First-principles data

With GGA-PBEsol, we obtain for diffusion of the Si self-interstitial along the (101) twin boundary in MnP-type NiSi (remark: not checked against measurements; the defect's lowest form includes an antisite, and might come apart) a segregation energy from the same defect in bulk NiSi (negative if bound) of -3.03 eV.